[r2SCAN+SOC] Zr3Nb3Ir2 (Pmm2) (remark: doubtful: it includes the strain energy of another functional's geometry): heat of formation = -0.48 eV per atom
[MACE-MPA-0 (machine-learned potential)] FeGePb (P4/mbm): heat of formation = 0.26 eV per atom
[PET-OMat-S (machine-learned potential)] CeCoRu (Imma): heat of formation = -0.26 eV per atom
[r2SCAN] AuHgLa2Si2 (P-6m2): heat of formation = -0.78 eV per atom
[SCAN] C2Hf7N2Nb (Pmm2) (remark: doubtful: it includes the strain energy of another functional's geometry): heat of formation = -1.02 eV per atom
[HSE06] Zn2InSb2 (I4/mmm): heat of formation = 0.01 eV per atom
[HSE06] AsCuSeTe (R3m): heat of formation = -0.05 eV per atom
[LDA] Cd2S7Zn5 (R3m) (remark: doubtful: it includes the strain energy of another functional's geometry): heat of formation = -0.80 eV per atom